{"compound": "Mo2STeSe2", "space_group": "No. 6", "method": "DFT (LDA)", "computed VBM–CBM gap [eV]": 0.00}
{"compound": "RbInBr2", "space_group": "C2/c", "method": "GW (G₀W₀@PBE)", "computed VBM–CBM gap [eV]": 3.52}
{"compound": "SrAg2Te2", "space_group": "No. 164", "system": "(11-20) facet, 6.9 Å film", "method": "HISS", "computed VBM–CBM gap [eV]": 2.24}
{"compound": "Li4SrBi2", "space_group": "No. 166", "system": "(11-20) facet, 7.2 Å film", "method": "HSE12+SOC", "computed VBM–CBM gap [eV]": 0.67}
{"compound": "Ti2Ir2SiGe", "space_group": "No. 187", "method": "DFT-HSE06", "computed VBM–CBM gap [eV]": 0.00}
{"compound": "ZnCd4Se5", "space_group": "No. 82", "method": "DFT-HSE06", "computed VBM–CBM gap [eV]": 1.64}
{"compound": "CaLaCo4Ge4", "space_group": "No. 123", "system": "(1 0 1) facet, 11.1 Å film", "method": "DFT-PBEsol", "computed VBM–CBM gap [eV]": 0.00}
{"compound": "NaLa2TlSe2S2", "space_group": "No. 10", "method": "RS-DDH", "computed VBM–CBM gap [eV]": 2.03}
{"compound": "CoNi5", "space_group": "No. 123", "system": "(1 0 1) facet, 11.9 Å film", "method": "DFT-PBEsol", "computed VBM–CBM gap [eV]": 0.00}
{"compound": "Al3BNP3", "space_group": "Cm", "system": "(010) surface, 7.0 Å film", "method": "DFT-PBEsol", "computed VBM–CBM gap [eV]": 1.14}
{"compound": "K3NiO2", "space_group": "No. 136", "system": "(1 0 0) facet, 6.0 Å film", "method": "PBEsol+DMFT", "computed VBM–CBM gap [eV]": 1.96}
{"compound": "Ba4PtP", "space_group": "C2/c", "method": "r2SCAN+SOC", "computed VBM–CBM gap [eV]": 0.00}